[HSE06] NaBeP (P4/nmm), (100) surface, 13.1 Å film: conduction band minimum below the vacuum level = 2.04 eV
[PBEsol] MgZn₃Se₂S₂ (Cmm2, No. 35): volume = 21.6 Å3/atom
[r²SCAN] NbVAl2 (P4/mmm), neutral Al vacancy, 32-atom cell, from the pure elements: formation enthalpy = 2.93 eV
[r²SCAN] C15 NbCr₂, cadmium substituting for chromium, substituted fraction x = 1/16: a = 6.968 Å, average distance from the dopant site to its 6 nearest neighbors = 2.618 Å, relative variation of the volume per atom = 2.326 %
[PBEsol] VMnCoPt (P1̄, No. 2) (remark: doubtful): total magnetic moment per atom = 0.32 μB/atom
[PBEsol] Ni2AuCuSn4 (P-3m1): lowest zone-center optical phonon frequency (negative if imaginary) = 68.36 1/cm
[r2SCAN+D3(BJ)-ATM] CaPS₃, neutral calcium-site vacancy in a sheet, 40-atom cell, μi = μi(pure element): formation enthalpy = 7.50 eV
[PBEsol] KAlS2 (C2/c): Debye temperature from elastic constants = 243.2 K
[PBEsol] ordered Mg₀.₂₅Cd₀.₇₅Te (Amm2, No. 38), sulfur substituting for tellurium (next to 2 Cd and 2 Mg), substituted fraction x = 1/16: ΔE_sub = -0.64 eV
[PET-OMat-S (machine-learned potential)] KVCl6 (F-43m), (110) surface, 10.2 Å film: specific surface energy = 0.02 J m-2
[r²SCAN] CaNbIr₂Al (I4̄m2, No. 119), germanium substituting for aluminum, substituted fraction x = 1/5: a = 4.162 Å, lattice parameter c = 11.12 Å, average distance from the dopant site to its 4 nearest neighbors = 2.558 Å, relative variation of the volume per atom = -0.142 %
[PET-OMat-S (machine-learned potential)] Au4In (I4/m): lowest zone-center optical phonon frequency (negative if imaginary) = 44.30 1/cm
[HSE06] sulphotsumoite (Bi₃Te₂S), cobalt substituting for bismuth (next to 6 Te), substituted fraction x = 1/18 (remark: doubtful: it includes the strain energy of another functional's geometry): ΔE_sub = 1.16 eV
[HSE06] PdIn (C2/m), (100) surface, 17.7 Å film (remark: doubtful: it includes the strain energy of another functional's geometry): specific surface energy = 1.37 J m-2
[LDA] Cd4FeOSe4 (I-4), (100) surface, 4.5 Å film: electron work function = 5.29 eV
[PET-OMat-S (machine-learned potential)] Fe₂Pt₄Ni₃ (C2/m, No. 12): Hill-averaged shear modulus GH = 101.9 GPa, aggregate Young's modulus Y (VRH) = 262.0 GPa, ν_VRH = 0.286, polycrystalline longitudinal sound velocity = 4.721 km s⁻¹, polycrystalline shear wave velocity = 2.585 km s⁻¹, Debye temperature from elastic constants = 365.7 K
[r²SCAN] Si₇Ge₂Sn₅ (P1, No. 1), neutral tin-site vacancy (site 1 of 5), calculated in a cell of 42 atoms: average displacement of first-nearest-neighbor atoms away from the defect site = -0.807 Å, maximum host-atom displacement Δr_max = 2.571 Å
[r2SCAN+D3(BJ)-ATM] AgInTe₂ (Pna2₁, No. 33): calculated Eg^dir = 0.671 eV [observed: AgInTe2 (I-42d): smallest direct gap = 1.12 eV (300 K, absorption)]
[HSE06] Zn3STe2 (Imm2): volume = 25.7 Å3/atom
[optPBE-vdW] Ag4SnSe5 (I4/m), neutral Ag vacancy, 40-atom cell, from the pure elements (remark: doubtful: it includes the strain energy of another functional's geometry): formation enthalpy = 0.55 eV
[r2SCAN+SOC] Zr₄PtAg (P4/mmm, No. 123): DOS within ~0.2 eV of EF = 0.514 states/eV per atom
[PBEsol] Ni₂Ge₃O₈ (C2/m, No. 12) (remark: doubtful): me* = 3.76 m0
[LDA] NbSe2IBr (P-1), S substituting for I, 1 in 6 (remark: doubtful: it includes the strain energy of another functional's geometry): ΔE_sub = 0.98 eV
[HSE06] MgPb2S2Se (P3m1), neutral Pb vacancy (next to 3 S and 3 Se), 24-atom cell, from the pure elements: formation enthalpy = 2.56 eV